Q: What does G0W0@ωB97X-D3(BJ)//ωB97X-D3(BJ) give for gaseous SiF3(dmp) (name: (3-dimethylaminopropyl)trifluorosilane) (remark: not checked against measurements)?
A: The binding energy of occupied level 23 (counted from the highest, with levels of like energy grouped) is 21.3 eV, the binding energy of occupied level 24 (counted from the highest, with levels of like energy grouped) is 22.9 eV, the binding energy of occupied level 25 (counted from the highest, with levels of like energy grouped) is 23.7 eV, the binding energy of occupied level 26 (counted from the highest, with levels of like energy grouped) is 25.3 eV, the binding energy of occupied level 27 (counted from the highest, with levels of like energy grouped) is 29.6 eV and the binding energy of occupied level 28 (counted from the highest, with levels of like energy grouped) is 35.7 eV.